First-principles data

* cubic diamond (C), Be-Mg pair (Be_C–Mg_C), charge 0, spin 1, about C3v symmetry, nucleus: C with 3 C at 1.49 to 1.51 Å and 1 Mg at 2.00 Å, with the most spin, mean of 3 alike: HSE06 ¹³C hyperfine tensor eigenvalue with the smallest absolute value 31.2 MHz, principal ¹³C hyperfine coupling constant of intermediate magnitude 31.6 MHz, ¹³C hyperfine tensor eigenvalue with the largest absolute value 109 MHz, core spin-polarisation contribution to the ¹³C Fermi contact term -29.7 MHz